First-principles data

Compound; Symmetry; Functional; Formation energy [eV atom⁻¹]
In2Ga2AlAs2P3; Cm; PBEsol; -0.31